Calculated properties

r2SCAN predicts that the (101) surface plane of Si2BAs in I-42d (top layer half a layer of Si, then As) has a surface energy averaged over both terminations of 1.50 J/m2 and a mean tensile surface stress τ (in-plane average) of 2.8 N/m.

r2SCAN predicts that the (0001) surface plane of Y3PtAl3Ge2 in P-62m (top layer Y3Pt, then Al3Ge2 and, on the other side, top layer Al3Ge2, then Y3Pt) has a surface energy averaged over both terminations of 1.75 J/m2 and a mean tensile surface stress τ (in-plane average) of 2.3 N/m.

r2SCAN gives the (100) surface plane of CaWB3 in P2_1/m (top layer Ca, then W and, on the other side, top layer B, then B) a surface energy averaged over both terminations of 2.08 J/m2 and a mean tensile surface stress τ (in-plane average) of 1.7 N/m.

r2SCAN gives the (001) surface of BaSrCu2O4 in Amm2 (ending in O over Sr and, on the other side, ending in O over Ba) a surface energy averaged over both terminations of 0.59 J/m2 and a mean tensile surface stress τ (in-plane average) of 1.8 N/m.